aqueous cleavage of the Si-O bond of Si(CH3)2(CH2OC(O)(C(CH3)(=CH2)))-OCH3 by OH⁻, 3 additional explicit H₂O, etchant at 1 mol L⁻¹, associative reaction path
functional: ωB97M-V/C-PCM//B3LYP-D4
remark: this method missed its lab check; the change with temperature is unreliable
log10 k (Eyring, per bond, k in s⁻¹, 80 °C, 1 M etchant): 3.1

Sn–N bond scission by H3PO4(aq) in the Sn(OH)3-NHSn(OH)3 cluster model of an oxidized Sn nitride surface, 3 additional explicit waters, etchant concentration 1 mol/L, via initial coordination of the entering group to the metal
functional: LC-ωPBE-D3(BJ)/SMD//B3LYP-D4
remark: this method missed its lab check; the change with temperature is unreliable; rough, as its top isn't a saddle; the metal has fewer neighbors than in many solids, so may react far more easily than its film; the metal may hold too few waters; ωB97M-V's barriers on metals are below measured ones; forms with a further bridge, which can be much lower, were left out
log10 k (Eyring, per bond, k in s⁻¹, 80 °C, 1 M etchant): 3.5
log10 k (Eyring, per bond, k in s⁻¹, 160 °C, 1 M etchant): 5.4